First-principles data

According to r²SCAN, rock salt tin arsenide has an energy of formation of -0.05 eV/atom.